Calculated properties

HSE12s run on Ti4AuZnC2 (titanium gold zinc carbide) (P-6m2) finished: density of states within about 0.4 eV of the Fermi level = 0.475 states/eV per atom
HSEsol run on TiTaNi2Si2 (titanium tantalum nickel silicide) (Amm2), neutral missing Si atom (V_Si) (14-fold site), 24-atom host supercell finished: density of states within about 0.4 eV of the Fermi level = 0.454 states/eV per atom
PBEsol run on Pt2Ge (platinum germanide) (I4/mmm), neutral O at an interstitial site (O_i), 24-atom host supercell finished: density of states within about 0.4 eV of the Fermi level = 0.280 states/eV per atom
vdW-DF-cx run on Zr6CoSi2 (zirconium cobalt silicide) (P31m), neutral O at an interstitial site (O_i), 27-atom host supercell finished: density of states within about 0.4 eV of the Fermi level = 0.930 states/eV per atom
PBEsol run on La2ScRh4P3 (lanthanum scandium rhodium phosphide) (P-4m2), substitutional Sb impurity at the P site (Sb_P) (8-fold site), on 1 of 12 sublattice sites finished: density of states within about 0.4 eV of the Fermi level = 0.605 states/eV per atom
HISS run on Nb2CN (P3m1), W substituting for Nb (site 3 of 4), 6.25% W (remark: doubtful: this method may have relaxed the cell to another structure than the given one) finished: density of states within about 0.4 eV of the Fermi level = 0.273 states/eV per atom
r2SCAN run on ScIr2NiB (scandium iridium nickel boride) (P4/mmm), neutral B-on-Ni antisite (B_Ni), 30-atom host supercell finished: density of states within about 0.4 eV of the Fermi level = 0.301 states/eV per atom
r2SCAN+SOC run on Hf2Nb3TiC6 (C2/m) finished: density of states within about 0.4 eV of the Fermi level = 0.295 states/eV per atom
AM05 run on Sc4AuSeS2 (P2/m) finished: density of states within about 0.4 eV of the Fermi level = 0.589 states/eV per atom
HSE06 run on Ir3Si (iridium silicide) (I4/mcm) finished: density of states within about 0.4 eV of the Fermi level = 0.388 states/eV per atom
BEEF-vdW run on intermetallic Co2CuAl2 (Fmmm) finished: density of states within about 0.4 eV of the Fermi level = 0.715 states/eV per atom, spin polarisation near the Fermi level = -51.34 %, largest spin moment on one atom = 1.213 μB
PBEsol run on Ta3Ir (Pm-3n) finished: density of states within about 0.4 eV of the Fermi level = 0.570 states/eV per atom
HISS run on LuPd2Si2 (I4/mmm) finished: density of states within about 0.4 eV of the Fermi level = 0.336 states/eV per atom
GAM run on LaIrPdAs2 (lanthanum iridium palladium arsenide) (P4/nmm), substitutional Sn impurity at the As site (Sn_As) (5-fold site), on 1 of 16 sublattice sites (remark: doubtful: the differences between the cells may be largely numerical noise or rounding) finished: density of states within about 0.4 eV of the Fermi level = 0.509 states/eV per atom
vdW-DF2 run on Ba6PtAu2Zn (R3), neutral Au vacancy (next to 6 Ba and 1 Pt), 30-atom cell finished: density of states within about 0.4 eV of the Fermi level = 0.865 states/eV per atom
PBEsol run on L12 VPt3 finished: density of states within about 0.4 eV of the Fermi level = 1.023 states/eV per atom, spin polarisation near the Fermi level = 65.28 %, largest spin moment on one atom = 1.375 μB, magnetocrystalline anisotropy (positive for an easy axis) = 0.000 meV/atom, magnetocrystalline anisotropy per volume (positive for an easy axis) = 0.000 MJ/m³, orbital moment of the most magnetic element = 0.020 μB [measured: VPt3 (phase not stated): ordered moment 1 μB (for V, 1.7 K, atomically ordered)]